Computed values

Formula; System; Functional; Remark; Energy of the transition state relative to the gas-phase reactant [eV]
Si2H6* → 2 SiH3* on Br-precovered Mo(110) (3.6 Br/nm²); 1.12 nm² cell; r2SCAN+rVV10//rev-vdW-DF2; "the same calculation in rev-vdW-DF2 missed its lab check on clean surfaces' barriers; the barrier may be far too high, as the path may not begin at the reactant's lowest pose; only an estimate, as no saddle converged"; -3.87
reaction Ru(tmm)(CO)3* → Ru(tmm)(CO)2* + CO* on Ru(10-15) precovered with 8.9 O per nm²; 1.69 nm² cell, tmm: trimethylenemethane; RPBE//rev-vdW-DF2; "the layer has a lower arrangement that the search missed; the barrier may be far too high, as the path may not begin at the reactant's lowest pose; the layer rearranges into a higher form than its reference, and a lower one may exist; the search may have missed a lower arrangement of the layer"; 0.41